Computed values

Within r²SCAN, a dilute Os solute in orthorhombic AlTa3C (Cmcm) is found to have a solution energy of Os relative to its pure element of 0.18 eV, an enthalpy of solution of Os at saturation of 1.82 eV and a misfit volume of Os of 1.0 Å^3.
The (001) surface of CdSeO3 (Pnma) was studied in r²SCAN+rVV10, where its valence band maximum below the vacuum level equals 6.9 eV.
Fe on Ge's site in Cu2CdGeTeS3 (Cm) was studied in r²SCAN, against HSE06's band edges, where its donor ionisation energy (E_C − E_D) equals 1.18 eV, its acceptor transition level relative to the valence band maximum equals 0.13 eV and its deepest defect level measured from the nearest band edge equals 0.13 eV.
The (11-21) surface of UCoAl (P-62m) was studied in r²SCAN (remark: on the UCo side of (11−21), O next to U, H to Co and U, at a higher saddle than the lowest, with the bond at 1.27 Å), where its H2O dissociation TS energy (r2SCAN) equals -0.439 eV.
Within r²SCAN+rVV10, rhombohedral VCl3·6H2O (R-3c) is found to have a mean specific surface energy of the Wulff polyhedron of 0.27 J/m2, a fraction of the Wulff shape covered by the predominant {hkl} family of 58 %, a Wulff shape flatness of 1, an elongation of the Wulff shape of 1.09, a sphericity Ψ of the equilibrium particle shape of 0.902 and a formation energy of a 5 nm nanoparticle of -1.197 eV atom⁻¹.
Within r²SCAN, tetragonal Zn3Sr2As2O2 (I4/mmm) is found to have a B_0 of 75 GPa.
Ni at the Ge position (Ni_{Ge}) in tetragonal BeZnGe2N4 (I-4) was studied in r²SCAN, against HSE06's band edges, where its donor ionisation energy (E_C − E_D) equals 2.82 eV, its acceptor transition level relative to the valence band maximum equals 1.54 eV and its deepest defect level measured from the nearest band edge equals 1.54 eV.
Within r²SCAN, monoclinic NbCoLaCaO6 (Pc) is found to have an elongation of the Wulff shape of 1.06.
rhombohedral Mn3V3Si2 (R32) was studied in r²SCAN, where its magnetic moment per atom equals 0.3 Bohr magnetons per atom.
monoclinic Ni8Gd7SbO16 (C2/m) was studied in HSE (remark: the magnetic order is undecided), where its magnetic moment per atom equals 1.3 Bohr magnetons per atom.
Ag at the Zn position (Ag_{Zn}) in monoclinic Zn2MgSe3 (Cc) was studied in r²SCAN, against HSE06's band edges, where its acceptor transition level relative to the valence band maximum equals 0.94 eV and its deepest defect level measured from the nearest band edge equals 0.94 eV.
The (0001) facet of rhombohedral PbTlRh3S2 (R-3m) was studied in r²SCAN+rVV10, where its WF equals 4.8 eV.